Simulation summary

Q: What does RPBE//rev-vdW-DF2 give for RhH(CO)4(ads) → Rh(CO)4(ads) + H(ads) on Rh(111) at a CO precoverage of 6.0 nm⁻² (surface cell area 1.01 nm²) (remark: a ligand is bound by another atom than usual; an adsorbed state may be short-lived; it may split as it lands; the layer rearranges into a higher form than its reference, and a lower one may exist)?
A: The activation barrier from the adsorbed reactant is 0.24 eV.

Task: estimate the optB88-vdW//rev-vdW-DF2 result for the CH3CH2OH* → CH2CH2OH* + H* step on the (0001) facet of Ru precovered with 1.3 COD per nm² (1.59 nm² cell, cod: 1,5-cyclooctadiene) (remark: the same calculation in rev-vdW-DF2 missed its lab check on clean surfaces' barriers).
Answer: activation barrier from the adsorbed reactant 0.85 eV and reverse activation barrier from the separately adsorbed products 0.86 eV

Q: What does RPBE//rev-vdW-DF2 give for the reaction SiH3N(CH3)2* → N(CH3)2* + SiH3* on Si-terminated MnP-type RhSi(011) (axes b < a < c) precovered with 12.6 Si per nm² (1.58 nm² cell) (remark: the surface itself rearranges; the search may have missed a lower arrangement of the layer; DFT didn't follow the whole path; the reactant is unbound in this method, so this means little)?
A: The activation barrier from the adsorbed reactant is 0.45 eV.

Q: What does r2SCAN+rVV10//rev-vdW-DF2 give for the reaction H2* → 2 H* on Si-terminated IrSi(011) (axes b < a < c) precovered with 15.3 Si per nm² (surface cell area 1.57 nm²) (remark: the same calculation in rev-vdW-DF2 missed its lab check on clean surfaces' barriers; a stray imaginary mode, so a lower structure may lie near; the layer is metastable)?
A: The activation barrier from the adsorbed reactant is 0.60 eV.

Task: estimate the rev-vdW-DF2 result for dissociation of adsorbed AlBr3 into AlBr2* and Br* on Al-terminated ZrAl3(110) (D0₂₃ structure) (remark: this method missed its lab check).
Answer: activation barrier from the adsorbed reactant 0.02 eV and energy of the transition state relative to the gas-phase reactant -2.36 eV

Task: estimate the r2SCAN+rVV10//rev-vdW-DF2 result for cleavage of MoOCl4* into MoOCl3* + Cl* on a tetragonal MoSi2(112) slab terminated by Si and pre-covered by 3.2 N(CH3)2 per nm² (surface cell area 1.24 nm²) (remark: the same calculation in rev-vdW-DF2 missed its lab check on clean surfaces' barriers; the barrier may be too high, as the path starts above the reactants' lowest state; the surface itself rearranges).
Answer: activation barrier from the adsorbed reactant 0.41 eV, energy of the transition state relative to the gas-phase reactant -2.76 eV and energy of the transition state less that on the clean surface, both relative to the gas 0.34 eV

Task: estimate the rev-vdW-DF2 result for the reaction Al(N(CH3)2)(acac)* → Al(N(CH3)2)* + acac* on Al/Cu-terminated η2-CuAl(001) (axes b < c < a) (acac: acetylacetonate) (remark: this method missed its lab check).
Answer: activation barrier from the adsorbed reactant 1.69 eV

Task: estimate the RPBE//rev-vdW-DF2 result for the surface reaction N2O(ads) → N2(ads) + O(ads) on Mo(110) precovered with 2.3 ethylcyclopentadienyl groups per nm² (surface cell area 1.75 nm²) (remark: an adsorbed state may be short-lived; it may split as it lands).
Answer: activation barrier from the adsorbed reactant 0.06 eV

Q: What does optB88-vdW//rev-vdW-DF2 give for the dissociation of adsorbed SiF into adsorbed F and Si on the Co/Si-terminated CoSi2(110) surface (remark: the same calculation in rev-vdW-DF2 missed its lab check)?
A: The activation barrier from the adsorbed reactant is 1.28 eV.

Task: estimate the optB88-vdW//rev-vdW-DF2 result for the reaction Hf(NH3)I4* → Hf(NH2)(HI)I3* on Hf/N-terminated HfN(100) (remark: the same calculation in rev-vdW-DF2 missed its lab check).
Answer: activation barrier from the adsorbed reactant 1.57 eV

Task: estimate the RPBE//rev-vdW-DF2 result for the reaction Ta(CH3O)5(NH2)* → Ta(CH3OH)(CH3O)4(NH)* on N-terminated ε-TaN(10-11) (remark: the barrier may be far too high, as the path may not begin at the reactant's lowest pose; only an estimate, as no saddle converged).
Answer: activation barrier from the adsorbed reactant 0.50 eV

Task: estimate the optB88-vdW//rev-vdW-DF2 result for the reaction AlH3(N(CH3)3)* → AlH2(N(CH3)3)* + H* on Al/Ni-terminated NiAl(110) precovered with 2.4 dmap per nm² (1.64 nm² cell, dmap: 1-dimethylamino-2-propoxide) (remark: the same calculation in rev-vdW-DF2 missed its lab check on clean surfaces' barriers; the layer has a lower arrangement that the search missed).
Answer: activation barrier from the adsorbed reactant 0.11 eV

Task: estimate the r2SCAN+rVV10//rev-vdW-DF2 result for the reaction Al(EtCp)(CH3)2* → Al(EtCp)(CH3)* + CH3* on Al/Ru-terminated RuAl(110) (remark: the same calculation in rev-vdW-DF2 missed its lab check; an adsorbate's ring lies on the surface, and has nearly left its metal; the slab's lower magnetic state isn't used).
Answer: activation barrier from the adsorbed reactant 0.05 eV

Task: estimate the rev-vdW-DF2 result for the elementary step Al(CH2CHCH2)(C2H5)2* + * → Al(C2H5)2* + CH2CHCH2* on Al-terminated Ni2Al3(10-11) (remark: this method missed its lab check).
Answer: activation barrier from the adsorbed reactant 0.04 eV and energy of the transition state relative to the gas-phase reactant -2.28 eV

Q: What does r2SCAN+rVV10//rev-vdW-DF2 give for the reaction Ti(N(CH3)2)3(Cp)* → Ti(cyclo[CCHCHCHCH])(N(CH3)2)3* + H* on Si-terminated C54-TiSi2(111) precovered with 2.8 (Cp) per nm² (1.82 nm² cell) (remark: the same calculation in rev-vdW-DF2 missed its lab check on clean surfaces' barriers)?
A: The activation barrier from the adsorbed reactant is 1.82 eV and the energy of the transition state relative to the gas-phase reactant is 1.05 eV.

Task: estimate the RPBE//rev-vdW-DF2 result for the reaction HI* → H* + I* on Ir(111) precovered with 3.1 acac per nm² (1.61 nm² cell, acac: acetylacetonate) (remark: the layer has a lower arrangement that the search missed; the barrier may be far too high, as the path may not begin at the reactant's lowest pose; the layer rearranges into a higher form than its reference, and a lower one may exist; the search may have missed a lower arrangement of the layer; the saddle is mainly another motion than the bond's breaking; the reactant is unbound in this method, so this means little).
Answer: activation barrier from the adsorbed reactant 1.69 eV

Q: What does optB88-vdW//rev-vdW-DF2 give for the reaction SiHCl3* → SiCl3* + H* on Si-terminated Mo3Si(110) precovered with 16.3 O per nm² (1.35 nm² cell) (remark: the same calculation in rev-vdW-DF2 missed its lab check on clean surfaces' barriers; the surface itself rearranges; the layer rearranges into a lower form than its reference; counts from the reactant's rearranged layer; the top may be too high, as its layer is in a higher form than the reactant's; the search may have missed a lower arrangement of the layer; may include a further rebuilding of the surface; only an estimate, as no saddle converged)?
A: The activation barrier from the adsorbed reactant is 1.14 eV.

Task: estimate the rev-vdW-DF2 result for the reaction Nb(Cp)* → Nb(cyclo[CCHCHCHCH])* + H* on Si-terminated NbSi2(10-12) precovered with 15.6 Si per nm² (surface cell area 1.53 nm²) (remark: this method missed its lab check on clean surfaces' barriers; the surface itself rearranges; the layer rearranges into a lower form than its reference; an adsorbed state may be short-lived; the layer has a lower arrangement that the search missed; the saddle has no imaginary mode on a rigid slab; counts from the reactant's rearranged layer; the layer is metastable; the barrier may be too low, as DFT didn't follow the whole path; the saddle is mainly another motion than the bond's breaking).
Answer: activation barrier from the adsorbed reactant 1.54 eV

Q: What does optB88-vdW//rev-vdW-DF2 give for the reaction Ni(CH2CHCH2)(Cp)* → Ni(Cp)* + CH2CHCH2* on Si-terminated NiSi2(111) precovered with 5.2 CH3 per nm² (surface cell area 1.15 nm²) (remark: the same calculation in rev-vdW-DF2 missed its lab check on clean surfaces' barriers; DFT didn't follow the whole path)?
A: The activation barrier from the adsorbed reactant is 0.50 eV, the energy of the transition state relative to the gas-phase reactant is -0.40 eV and the energy of the transition state less that on the clean surface, both relative to the gas is 1.19 eV.

Q: What does optB88-vdW//rev-vdW-DF2 give for the reaction Sc(Me-amd)Cp2* → ScCp2* + Me-amd* on Al/Sc-terminated Al3Sc(111) precovered with 2.0 Me-amd per nm² (2.03 nm² cell, Me-amd: N,N'-dimethylacetamidinate) (remark: the same calculation in rev-vdW-DF2 missed its lab check on clean surfaces' barriers)?
A: The activation barrier from the adsorbed reactant is 2.52 eV and the energy of the transition state relative to the gas-phase reactant is 1.41 eV.

Task: estimate the optB88-vdW//rev-vdW-DF2 result for the reaction AlH(CH3)2* → AlH(CH3)* + CH3* on Al/Rh-terminated RhAl(110) precovered with 3.0 CH2CHCH2 per nm² (surface cell area 1.01 nm²) (remark: the same calculation in rev-vdW-DF2 missed its lab check on clean surfaces' barriers; the saddle has no imaginary mode on a rigid slab).
Answer: activation barrier from the adsorbed reactant 0.99 eV, reverse activation barrier from the separately adsorbed products 0.81 eV and energy of the transition state relative to the gas-phase reactant -1.36 eV

Q: What does rev-vdW-DF2 give for the dissociation of adsorbed AlI3 into adsorbed AlI2 and I on the Br-covered, Al-terminated Al3Ta(110) surface (7.2 Br nm⁻²) (surface cell area 1.4 nm²) (remark: this method missed its lab check on clean surfaces' barriers; the surface itself rearranges; the layer rearranges into a lower form than its reference; an adsorbed state may be short-lived; the layer has a lower arrangement that the search missed; counts from the reactant's rearranged layer; may include a further rebuilding of the surface)?
A: The activation barrier from the adsorbed reactant is 0.82 eV.

Task: estimate the RPBE//rev-vdW-DF2 result for the reaction Zr(CH3O)(MeCp)2(CH3)* → Zr(CH3O)(MeCp)(CH3)* + (MeCp)* on Si-terminated ZrSi2(021) (axes c < a < b) (remark: the saddle is mainly another motion than the bond's breaking).
Answer: activation barrier from the adsorbed reactant 2.52 eV and energy of the transition state relative to the gas-phase reactant 2.58 eV

Task: estimate the rev-vdW-DF2 result for the reaction Si3H8* → SiH3SiHSiH3* + H* on Si-terminated TaSi2(10-12) precovered with 11.8 Si per nm² (1.53 nm² cell) (remark: this method missed its lab check on clean surfaces' barriers).
Answer: activation barrier from the adsorbed reactant 0.51 eV, reverse activation barrier from the separately adsorbed products 1.69 eV and energy of the transition state relative to the gas-phase reactant -0.16 eV